Simulation summary

HSEsol gives Hf<sub>2</sub>PdSi<sub>2</sub> (space group Immm, No. 71) a density of states within about 0.2 eV of the Fermi level of 0.395 states/eV per atom.
HSE06 predicts that Ni<sub>3</sub>Pd (space group I4/mmm, No. 139) has a density of states within about 0.2 eV of the Fermi level of 0.472 states/eV per atom, a spin polarisation near the Fermi level of -56.17 %, a shear modulus (Hill average) of 60.22 GPa, a Young's modulus (Hill average) of 158.9 GPa, an elastic constant C11 of 188.7 GPa and an elastic constant C12 of 129.8 GPa.
PET-OMat-S (machine-learned potential) predicts that La<sub>2</sub>SbTe (space group P4/mmm, No. 123) (remark: without LO-TO splitting) has a highest zone-center phonon of 143 cm-1.
rMS-RPBEl gives TiCuAl4 (space group Amm2) a volume of 15.2 Å³/atom.